crystal & system & method & remark & reaction energy E_rxn, non-interacting separate adsorbates [eV] \\
\hline
reaction Ir(EtCp)(cod)* → Ir(cod)* + (EtCp)* on Ir(100) & cod: 1,5-cyclooctadiene & RPBE//rev-vdW-DF2 & this method puts whole depositions too far uphill & -3.39 \\
CFO* dissociation to CO* + F* at the (100) surface of rhodium & - & rev-vdW-DF2 & not checked against measurements & -0.74 \\